First-principles data

With PBEsol+D3, we obtain for Li6S2HI in C2 (-1.5% biaxial strain in the (001) plane) a computed band gap of 2.84 eV.
Calculations on lithium aluminum telluride in I-42d, tetragonal with HSE06@PBE yield a computed band gap of 3.05 eV.
With DFT (PBE), we obtain for ZrTaHf2N4 (zirconium tantalum hafnium nitride) in R-3m, rhombohedral (cell parameters taken from ZrTaNb2N4) a computed band gap of 0.00 eV.
Calculations on Ni2Cu3Al3 intermetallic in C2/m, monoclinic (under biaxial strain of +1.5% in the (010) plane) with r2SCAN meta-GGA yield a computed band gap of 0.00 eV.